* Zr6BiSb (zirconium bismuth antimonide) in Pm-3, neutral Sb vacancy, 32-atom cell: LDA average DOS within approximately ±0.4 eV of the Fermi level 1.342 states/eV per atom
* YSc2Pt9 intermetallic in P4/mmm, Mn replacing Sc, 1 in 4: BEEF-vdW average DOS within approximately ±0.4 eV of the Fermi level 0.713 states/eV per atom, near-E_F spin polarization 6.64 %, total magnetic moment per cell 4.476 μB, highest spin moment of any atom 3.949 μB
* NbW3S6Se2 in P3m1, neutral Nb vacancy, 48-atom cell: GFN1-xTB (tight binding) average DOS within approximately ±0.4 eV of the Fermi level 0.232 states/eV per atom
* Mg2Ga intermetallic in P31m, neutral Mg vacancy (13-fold site), 54-atom cell: HSE06 average DOS within approximately ±0.4 eV of the Fermi level 0.304 states/eV per atom
* Mg4Pd5Sn6 in Cm, Ag substituting for Mg (site 3 of 4), 1 in 12: PBEsol average DOS within approximately ±0.4 eV of the Fermi level 0.396 states/eV per atom
* Ti3S5Te in P3m1, neutral S vacancy (site 5 of 5), 36-atom cell: HSE06+D3(BJ) average DOS within approximately ±0.4 eV of the Fermi level 0.334 states/eV per atom
* D019 titanium trialuminide: MVS average DOS within approximately ±0.4 eV of the Fermi level 0.498 states/eV per atom
* Ti4V3C3N4 in R3m, Sn substituting for Ti (site 1 of 4), 8.33% Sn: HSE06 (remark: doubtful: the cells may differ in a second way, such as a distortion that only some of them made, so their differences needn't come from the stated change) average DOS within approximately ±0.4 eV of the Fermi level 0.247 states/eV per atom
* Mg5In intermetallic in C2/m: HSE06 (remark: doubtful) average DOS within approximately ±0.4 eV of the Fermi level 0.338 states/eV per atom
* HfTiAu8Zn6 intermetallic in Cmmm: WC average DOS within approximately ±0.4 eV of the Fermi level 0.456 states/eV per atom
* CaTi2Ir2 in I4/mmm, neutral Ir interstitial, 25-atom cell: OFR2 average DOS within approximately ±0.4 eV of the Fermi level 0.622 states/eV per atom
* Nb3Te4 in P63/m, Br substituting for Te (6-fold site), 1 in 16: HSE06 average DOS within approximately ±0.4 eV of the Fermi level 0.277 states/eV per atom
* Ca3Au6Si2Ge4 in Fmm2: PBEsol average DOS within approximately ±0.4 eV of the Fermi level 0.302 states/eV per atom, formation energy referenced to the I4/mmm phases of CaAu2Ge2 and CaAu2Si2 -0.418 meV atom⁻¹
* Pt2Se3Te in Pm, Sb replacing Te, 1 in 4: rVV10 average DOS within approximately ±0.4 eV of the Fermi level 0.315 states/eV per atom
* La2Ag4ZnGa3 in P-4m2, neutral La vacancy, 30-atom cell: r2SCAN average DOS within approximately ±0.4 eV of the Fermi level 0.578 states/eV per atom
* PbNbO3 (lead niobium oxide) in Pm-3m, In replacing Pb, 25% In: MS0 average DOS within approximately ±0.4 eV of the Fermi level 0.295 states/eV per atom
* NbV2 in Fd-3m: r2SCAN+SOC (remark: doubtful: the average over energy may be far from the value at the Fermi level itself, and can even change the other way) average DOS within approximately ±0.4 eV of the Fermi level 1.284 states/eV per atom
* PtAg5 intermetallic in P-6m2: r2SCAN (remark: doubtful) average DOS within approximately ±0.4 eV of the Fermi level 0.330 states/eV per atom
* pyrite iridium dioxide, F replacing O, 6.25% F: MS2 average DOS within approximately ±0.4 eV of the Fermi level 0.603 states/eV per atom
* Y4Au3Al in Pmm2, Cu substituting for Au (site 1 of 3), 1 in 12: PBEsol average DOS within approximately ±0.4 eV of the Fermi level 0.859 states/eV per atom
* Mg2Pd9Au in P4/mmm, Ga substituting for Au, 1 in 4: r2SCAN average DOS within approximately ±0.4 eV of the Fermi level 0.796 states/eV per atom
* InAl2 intermetallic in P-3m1, Cd replacing Al, 1 in 18: SCAN average DOS within approximately ±0.4 eV of the Fermi level 0.393 states/eV per atom
* CaGa2Ge (calcium gallium germanide) in P4/mmm: AM05 average DOS within approximately ±0.4 eV of the Fermi level 0.418 states/eV per atom
* SnGe6Si in Cm, neutral Ge vacancy (site 1 of 12), 32-atom cell: HISS average DOS within approximately ±0.4 eV of the Fermi level 0.103 states/eV per atom
* RhPtCu2 in P4/mmm, neutral Pt vacancy, 32-atom cell: HSE06 average DOS within approximately ±0.4 eV of the Fermi level 0.881 states/eV per atom
* Ba4MgIn intermetallic in P4/mmm, neutral Mg antisite on the Ba site (13-fold site), 24-atom cell: WC average DOS within approximately ±0.4 eV of the Fermi level 0.948 states/eV per atom
* Pd4Ag2Hg intermetallic in Immm: HSE06 average DOS within approximately ±0.4 eV of the Fermi level 0.366 states/eV per atom, formation energy referenced to the Immm phases of Pd4Ag3 and Pd4Hg3 -9.864 meV atom⁻¹
* Sr3Zn2Al7 intermetallic in C2/m, neutral Al vacancy (7-fold site), 36-atom cell: optB88-vdW average DOS within approximately ±0.4 eV of the Fermi level 0.391 states/eV per atom
* SrHg3 intermetallic in P63/mmc, Ba replacing Sr, 16.7% Ba: r2SCAN average DOS within approximately ±0.4 eV of the Fermi level 0.536 states/eV per atom
* IrAl3 intermetallic in P63/mmc, Pb replacing Al (3-fold site), 16.7% Pb: HSE06 average DOS within approximately ±0.4 eV of the Fermi level 0.250 states/eV per atom
* Ti2TaW2N5 (titanium tantalum tungsten nitride) in P3m1: r2SCAN+SOC average DOS within approximately ±0.4 eV of the Fermi level 0.416 states/eV per atom
* La2AgAl7 intermetallic in P-4m2, neutral Al vacancy (site 3 of 5), 40-atom cell: r2SCAN average DOS within approximately ±0.4 eV of the Fermi level 0.302 states/eV per atom